Calculated properties

According to r2SCAN, intermetallic Sc2Ni4Ga3 in No. 64 has an electric field gradient V_zz at Sc of 2.54 ×10²¹ V/m², a Sc-site field-gradient asymmetry parameter of 0.14, a magnitude of the Sc quadrupole coupling constant of 13.5 MHz and a highest zero-field quadrupole resonance frequency of the Sc nuclei of 2.89 MHz. At the r²SCAN+rVV10 level, Cs2RbIrBr6 in Fm-3m shows an electric field gradient V_zz at Cs of 0.00 ×10²¹ V/m², an electric field gradient V_zz at Rb of 0.00 ×10²¹ V/m², an electric field gradient V_zz at Ir of 0.00 ×10²¹ V/m², an electric field gradient V_zz at Br of 38.6 ×10²¹ V/m², a Br-site field-gradient asymmetry parameter of 0.00 and a magnitude of the Br quadrupole coupling constant of 288 MHz. At the r2SCAN level, K4Er(P3O9)2Cl·3H2O in No. 176 shows an electric field gradient V_zz at Cl of -0.024 ×10²¹ V/m², a Cl-site field-gradient asymmetry parameter of 0.00, a magnitude of the Cl quadrupole coupling constant of 0.047 MHz and a highest zero-field quadrupole resonance frequency of the Cl nuclei of 0.024 MHz. According to r2SCAN, rhodium fluoride (RhF3) in No. 227 has an electric field gradient V_zz at Rh of 2.99 ×10²¹ V/m², a Rh-site field-gradient asymmetry parameter of 0.00, an electric field gradient V_zz at F of 18.3 ×10²¹ V/m² and a F-site field-gradient asymmetry parameter of 0.71. At the r²SCAN+rVV10 level, RbSiH in No. 11 shows an electric field gradient V_zz at Rb of 3.39 ×10²¹ V/m², a Rb-site field-gradient asymmetry parameter of 0.53, a magnitude of the Rb quadrupole coupling constant of 10.9 MHz, a highest zero-field quadrupole resonance frequency of the Rb nuclei of 5.72 MHz, an electric field gradient V_zz at Si of -3.38 ×10²¹ V/m² and a Si-site field-gradient asymmetry parameter of 0.46. According to r²SCAN+rVV10, Rb6AuBr3Cl2 in No. 12 has an electric field gradient V_zz at Cl of -0.199 ×10²¹ V/m², a Cl-site field-gradient asymmetry parameter of 0.92, a magnitude of the Cl quadrupole coupling constant of 0.394 MHz and a highest zero-field quadrupole resonance frequency of the Cl nuclei of 0.223 MHz. At the r2SCAN level, Sr2Pt6GeAs in C2/m shows an electric field gradient V_zz at Sr of 1.42 ×10²¹ V/m², a Sr-site field-gradient asymmetry parameter of 0.31, a magnitude of the Sr quadrupole coupling constant of 10.5 MHz, a highest zero-field quadrupole resonance frequency of the Sr nuclei of 1.73 MHz, an electric field gradient V_zz at Ge of -8.84 ×10²¹ V/m² and a Ge-site field-gradient asymmetry parameter of 0.12. At the r2SCAN level, strontium scandium indium oxide (SrScIn4O8) in No. 160 shows an electric field gradient V_zz at Sr of 2.01 ×10²¹ V/m², a Sr-site field-gradient asymmetry parameter of 0.00, a magnitude of the Sr quadrupole coupling constant of 14.8 MHz, a highest zero-field quadrupole resonance frequency of the Sr nuclei of 2.47 MHz, an electric field gradient V_zz at Sc of -2.75 ×10²¹ V/m² and a Sc-site field-gradient asymmetry parameter of 0.00. At the r2SCAN level, CaAg4In2 in R-3m shows an electric field gradient V_zz at Ca of -1.10 ×10²¹ V/m², a Ca-site field-gradient asymmetry parameter of 0.00, a magnitude of the Ca quadrupole coupling constant of 1.08 MHz, a highest zero-field quadrupole resonance frequency of the Ca nuclei of 0.232 MHz, an electric field gradient V_zz at In of 6.23 ×10²¹ V/m² and an In-site field-gradient asymmetry parameter of 0.00. At the r²SCAN+U+rVV10 level, francisite-type BiCu3O2(SeO3)2Br shows an electric field gradient V_zz at Bi of -38.2 ×10²¹ V/m², a Bi-site field-gradient asymmetry parameter of 0.82, a magnitude of the Bi quadrupole coupling constant of 390 MHz, a highest zero-field quadrupole resonance frequency of the Bi nuclei of 61.3 MHz, an electric field gradient V_zz at Se of -37.0 ×10²¹ V/m² and a Se-site field-gradient asymmetry parameter of 0.09. At the r²SCAN+rVV10 level, CdInAsS in No. 160 shows an electric field gradient V_zz at As of -2.87 ×10²¹ V/m², an As-site field-gradient asymmetry parameter of 0.00, a magnitude of the As quadrupole coupling constant of 21.6 MHz, a highest zero-field quadrupole resonance frequency of the As nuclei of 10.8 MHz, an electric field gradient V_zz at S of 1.61 ×10²¹ V/m² and a S-site field-gradient asymmetry parameter of 0.00. At the r2SCAN level, Ni8B2As in No. 12 shows an electric field gradient V_zz at B of -0.18 ×10²¹ V/m², a B-site field-gradient asymmetry parameter of 0.68, a magnitude of the B quadrupole coupling constant of 0.173 MHz, a highest zero-field quadrupole resonance frequency of the B nuclei of 0.093 MHz, an electric field gradient V_zz at As of 7.43 ×10²¹ V/m² and an As-site field-gradient asymmetry parameter of 0.37.